Calculated properties

Task: estimate the GGA-PBEsol result for YAlN2 in Pm (on the lattice of ScAlN2).
Answer: computed band gap 0.2 eV